First-principles data

When HfCs2Cl5F in I4mm, no. 107 is calculated with r²SCAN+rVV10 shifted to the HSE06 gap, the direct-transition absorption onset at α = 1 × 10⁴ cm⁻¹ is 5.68 eV, the calculated offset of the absorption onset above the band gap is 0.13 eV, the direct-transition absorption onset at α = 10 × 10⁴ cm⁻¹ is 5.95 eV, the coefficient of direct absorption for 589 nm light is 0.00 per μm and the ideal solar cell efficiency for a 0.5 μm thick absorber with direct absorption only is 0.0 %. When PdNi8 in I4/mmm, no. 139 is calculated with r²SCAN, the on-site magnetic moment m_Pd is 0.26 μB. We ran r²SCAN shifted to the HSE06 gap on InScZnS4 in Imma, no. 74 and found that its calculated offset of the absorption onset above the band gap is 0.28 eV, its direct-transition absorption onset at α = 10 × 10⁴ cm⁻¹ is 3.40 eV, its coefficient of direct absorption for 589 nm light is 0.00 per μm and its ideal solar cell efficiency for a 0.5 μm thick absorber with direct absorption only is 8.7 %. When ZnAg2SrF8 in P-1, no. 2 is calculated with r²SCAN, the NN Zn–F separation is 2.00 angstrom, the NN Ag–F separation is 2.08 angstrom and the NN Sr–F separation is 2.42 angstrom. When Pa2AsON in P3m1, no. 156 is calculated with r²SCAN, the magnitude of CQ(O) is 0.152 MHz, the highest nuclear quadrupole resonance frequency of oxygen is 0.046 MHz, the principal component of the electric field gradient at the nitrogen site is -0.80 ×10²¹ V/m², the asymmetry parameter of the electric field gradient at N is 0.00, the magnitude of CQ(N) is 0.396 MHz and the highest nuclear quadrupole resonance frequency of nitrogen is 0.297 MHz. We ran r²SCAN+rVV10 on C10H18CaCl2N2O4 in P2_1/c, no. 14 and found that its ratio of bulk modulus to shear modulus is 2.60, its longitudinal sound velocity is 4.46 km s⁻¹, its transverse sound velocity is 2.25 km s⁻¹, its average elastic wave velocity vm is 2.52 km s⁻¹, its T_Debye is 357 K and its κL,min is 1.1 W m⁻¹ K⁻¹. When Au2NiMg in I-4m2, no. 119 is calculated with r²SCAN, the formation enthalpy is -0.27 eV atom⁻¹. When SnGa2O4 in Ama2, no. 40 is calculated with r²SCAN, the G is 24.1 GPa, the elastic modulus (E) is 63.8 GPa, the Poisson's ratio σ is 0.32, the volumetric mass density is 5.12 g/cm³, the bulk modulus of elasticity is 59.5 GPa and the elastic anisotropy (universal index) is 3.6. We ran r²SCAN on BiRu2Sc in Fm-3m, no. 225 and found that its occupation n_3d per Sc atom is 1.9, its occupied Sc 3d band centre relative to EF is -2.91 eV, its occupation n_4d per Ru atom is 7.6, its occupied Ru 4d band centre relative to EF is -2.72 eV, its occupation n_6s per Bi atom is 1.5 and its occupied Bi 6s band centre relative to EF is -12.82 eV. We ran r²SCAN on Rb2GeO2S in P-1 and found that its electron effective mass at 20° from [1−10] is 0.37 mₑ, its electron effective mass at 13° from [111] is 0.46 mₑ and its electron effective mass at 20° from [01−1] is 0.48 mₑ. We ran r²SCAN on MgSr2Ba in I4/mmm, no. 139 and found that its stiffness coefficient c11 is 24.6 GPa, its stiffness coefficient c12 is 4.9 GPa, its stiffness coefficient c13 is 10.6 GPa, its stiffness coefficient c33 is 19.3 GPa, its stiffness coefficient c44 is 11.6 GPa and its stiffness coefficient c66 is 10.6 GPa. When V3ZnO8 in P2_1/m, no. 11 is calculated with r²SCAN+U, the volumetric mass density is 3.78 g/cm³. We ran HSE06 on C12H8Cl6O2 in P-1, no. 2 and found that its calculated bandgap energy is 4.44 eV. When In2TiZr in P4/mmm, no. 123 is calculated with r²SCAN, the unscreened free-carrier plasma energy ħω_p is 3.92 eV, the smallest principal value of unscreened ħω_p is 2.63 eV, the lowest-energy plasmon is 13.84 eV, the total solar absorptance of an opaque surface is 46 %, the luminous transmittance of a 10 nm thick film is 29 % and the width of the hyperbolic frequency range is 0.00 eV. When RbKP3 in Fmmm is calculated with r²SCAN+rVV10, the average Bader charge of Rb is 0.79 e, the average Bader charge of K is 0.79 e and the average Bader charge of P is -0.52 e. When TiSc2CoO6 in R3, no. 146 is calculated with r²SCAN+U, the K0 is 180 GPa. When Pd2La2GeAs in P-6m2, no. 187 is calculated with r²SCAN, the occupation n_4s per Ge atom is 1.4, the occupied Ge 4s band centre relative to EF is -8.29 eV, the occupation n_4p per Ge atom is 3.1, the occupied Ge 4p band centre relative to EF is -1.93 eV, the occupation n_4s per As atom is 1.5 and the occupied As 4s band centre relative to EF is -10.98 eV. We ran r²SCAN on MnCeSe3 in P2_1/m, no. 11 and found that its net spin moment is 1.00 μ_B/atom. When AlGaCa in Pnma, no. 62 is calculated with r²SCAN, the real part of the dielectric function at 633 nm is 10 and the ε2 at 633 nm is 26. When C16H13BF2O3 in P-1 is calculated with r²SCAN+rVV10 shifted to the HSE06 gap, the refractive index for 589 nm light polarised at an angle of 26° to the a-axis is 1.54, the refractive index for 589 nm light polarised at an angle of 38° to the b-axis is 1.94 and the refractive index n for 589 nm light polarised at 42° to the c axis is 2.76. When PtCoV2H in P4/mmm, no. 123 is calculated with r²SCAN, the average Bader charge of V is 1.09 e, the average Bader charge of Co is -0.01 e, the average Bader charge of Pt is -1.59 e and the average Bader charge of H is -0.57 e. When AlCo28 in I-43m, no. 217 is calculated with r²SCAN, the d ln M/d ln V is 0.49 and the bulk modulus of elasticity is 215 GPa. We ran HSE06 on lead germanate (Pb5Ge3O11) in P3, no. 143 and found that its calculated bandgap energy is 3.53 eV. In the lab, it shows a band gap of 3.2 eV (single crystal, approximate). When AlGaNb in Cmcm, no. 63 is calculated with r²SCAN, the N(EF) is 0.32 per eV per atom. When WSr2Na3O6 in C2/m, no. 12 is calculated with HSE06, the calculated bandgap energy is 1.80 eV. When Li3Cu4F12 in Im-3 is calculated with HSE06, the calculated minimum vertical gap between the valence and conduction bands is 1.00 eV. When VNb2TaTe8 in R3m, no. 160 is calculated with r²SCAN + SOC, the magnetic anisotropy energy density is -5.98 MJ/m³, the magnetic anisotropy ΔE is -3.0 meV per magnetic atom and the μ₀M_spin is 0.13 T. When ScRu4Sn6 in I-42m is calculated with r²SCAN, the ε″ (interband, 0.5 eV) is 23, the ε″ (interband, 0.75 eV) is 13, the ε″ (interband, 1 eV) is 21, the ε″ (interband, 1.25 eV) is 22, the ε″ (interband, 1.5 eV) is 20 and the ε″ (interband, 2 eV) is 15. We ran r²SCAN on La4Si7 in C222_1, no. 20 and found that its formation enthalpy is -0.74 eV atom⁻¹. We ran r²SCAN+rVV10 on CeNaTeS in R3m, no. 160 and found that its DOS-weighted average of E − E_VBM over occupied Te 5p states is -2.15 eV, its occupation n_3p per S atom is 4.8 and its DOS-weighted average of E − E_VBM over occupied S 3p states is -3.20 eV. We ran r²SCAN+rVV10 on C12H12Cl2CuN4O10 in P-1, no. 2 and found that its magnitude of CQ(Cl) is 1.58 MHz and its highest nuclear quadrupole resonance frequency of chlorine is 0.883 MHz. When Zn6RuMg in C2/m, no. 12 is calculated with r²SCAN, the N(EF) is 0.27 per eV per atom.